Crystal	Symmetry	System	Functional	Remark	Result	experiment
ZrNbAl4	#191	-	DFT-r2SCAN	-	atomic volume 17 A^3/atom	-
Ir4In4AlB	C2/m	-	SCAN	-	calculated band gap 0.0 eV	-
LaNi2Si	#59	-	PET-OMat-S (machine-learned potential)	-	lowest ω_opt(Γ) (< 0 if imaginary) 71.13 1/cm	-
Ga2AlAsSb2	#156	+0.75% uniaxial strain along [0001]	DFT-PBEsol	-	mean density of states in a window of roughly ±0.2 eV centred on E_F 0.036 states/eV per atom; E_strain 0.475 meV/atom; uniaxial stress (+ tensile, − compressive) 0.760 GPa	-
Zr2SiAsTe2	P-4m2	+0.75% biaxial strain in the (001) plane	rVV10	-	atomic volume 24 A^3/atom	-
stannite Cu2MnSnS4	I-42m	+1.5% biaxial strain in the (110) plane	DFT-PBEsol	-	lowest ω_opt(Γ) (< 0 if imaginary) 73.00 1/cm	-
Cd3ZnSe3Te	#6	-1.6% biaxial strain in the (010) plane	Stillinger-Weber (force field)	-	lowest ω_opt(Γ) (< 0 if imaginary) 69.11 1/cm	-
GeBi2SeTe3	#160	+1.2% biaxial strain in the (11-20) plane	rVV10	without LO-TO splitting	top zone-centre optical mode 166 1/cm	-
ZrPt2S5Se	P3m1	-	HSE06+D3(BJ)	-	formation energy per atom -1.0 eV/atom	-
stannite CZGSe	-	-	r2SCAN-L	-	mean density of states in a window of roughly ±0.4 eV centred on E_F 0.128 states/eV per atom	-
InAl3As2SbP	Pm	-	DFT (LDA)	-	conduction-band effective mass 0.12 m0	-
Sb2OSe2	#36	-	r2SCAN+D3(BJ)-ATM	doubtful	average ε_∞ 15.10; direction-averaged n(0) 3.886	-
Sc5AlN6	#65	-	DFT-PBEsol	doubtful: the gap is so narrow that the bands may be crossed or inverted	calculated band gap 0.1 eV	-
zinc blende boron phosphide	#216	-	DFT-r2SCAN	-	average ε_∞ 8.742; direction-averaged n(0) 2.957; birefringence (n_e − n_o) 0.000	electronic permittivity 7.8 (300 K), refractive index 3.3 (at 496 nm, 298 K, Brewster angle)
Ga2Al2BAs5	#160	+1.5% biaxial strain in the (10-10) plane	r2SCAN50	-	calculated E_g (direct) 2.968 eV; E_strain 5.712 meV/atom; average in-plane stress (σ_xx + σ_yy)/2 (tensile > 0) 2.924 GPa	-
SnSi3Ge6	#8	at 4 GPa	DFT-HSE06	without LO-TO splitting	top zone-centre optical mode 429 1/cm	-
Ga2AlPAs2	#119	-	DFT (LDA)	-	reciprocal of the direction-averaged inverse hole effective mass 0.172 m0; G_VRH 45.74 GPa; Young's modulus (Voigt–Reuss–Hill average) 115.5 GPa; elastic constant C11 151.1 GPa; elastic constant C12 32.20 GPa	-
Ru2NiPtO8	#71	-	DFT-PBEsol	-	total magnetic moment per atom 0.1 Bohr magnetons per atom	-
Rb2TeF4Br2	#139	-	SevenNet-l3i5 (machine-learned potential)	-	atomic volume 29 A^3/atom	-
Pb3ZnTe4	C2/m	-	GFN1-xTB (tight binding)	-	atomic volume 29 A^3/atom	-
La3PS2	#12	-	HSEsol	-	calculated band gap 0.0 eV	-
CoSi2	I4/mcm	-	DFT-r2SCAN	without LO-TO splitting	top zone-centre optical mode 438 1/cm	-
Zn2SnPbSb4	#82	-	PET-OMat-S (machine-learned potential)	-	atomic volume 33 A^3/atom	-
full-Heusler FeCo2Ge	-	+1.2% uniaxial strain along [110]	DFT-PBEsol	without LO-TO splitting	top zone-centre optical mode 256 1/cm	-
hcp iridium	-	-	DFT-PBEsol	without LO-TO splitting	top zone-centre optical mode 206 1/cm	-
Si5Se7	#12	-	SOGGA11	-	mean density of states in a window of roughly ±0.4 eV centred on E_F 0.315 states/eV per atom	-
Sr3Ca3SiS8	#166	-	DFT-HSE06	-	calculated band gap 2.1 eV	-
gallium niobate	#119	-	LAK	-	formation energy per atom -2.5 eV/atom	-
Cd2Zn4S2TeSe3	#5	-	DFT-r2SCAN	-	atomic volume 24 A^3/atom	-
RbNa2As	#225	-	DFT (LDA)	-	conduction-band effective mass 0.04 m0	-
bcc barium metal	-	+3% biaxial strain in the (001) plane, other dimensions held	DFT-PBEsol	-	basal-plane resistivity scaling figure of merit (ρ_0λ) 25.04 10⁻¹⁶ Ω m²; out-of-plane (c-axis) ρλ product 25.82 10⁻¹⁶ Ω m²; E_strain 6.154 meV/atom; average in-plane stress (σ_xx + σ_yy)/2 (tensile > 0) 0.531 GPa	-
Si6CSn2Ge3	#5	-	N12	doubtful: it includes the strain energy of another functional's geometry	E_mix (ref. Si6CGe5 and Si6CSn5, both C2) 15.26 meV/atom	-